First-principles data

formula & symmetry & case & method & calculated VBM–CBM gap [eV] \\
\hline
VGaF6 & R-3 & +2.25% biaxial strain in the (0001) plane, other dimensions held & HSE12s & 4.95 \\
Rb4Li2BiSb & Amm2 & +1.5% [001] uniaxial strain & HSE12 & 1.20 \\
RbNaMgO2 & C2/c & +3% biaxial strain in the (001) plane & B3LYP & 4.29 \\
AgTlSnCl5F & P1 & - & HSE06 hybrid DFT & 3.74 \\
HfTa2 & P-6m2 & - & rev-vdW-DF2 & 0.00 \\
Ca4ZnHg3As4 & P1 & - & HSE06 hybrid DFT & 0.78 \\
Cs2RbRhF6 & R-3 & - & DFT-LDA & 2.02 \\
B2NP & P-4m2 & under 4 GPa & PBE0 & 2.09 \\